DFT results

Task: estimate the HSE06 hybrid DFT result for antimony atom replacing sulfur in a free-standing GaS monolayer (remark: not checked against measurements).
Answer: neutral defect formation energy (solid antimony and α-sulfur references) 2.82 eV